[DFT-LDA] MgWN2 (P63/mmc): calculated minimum direct band gap = 1.706 eV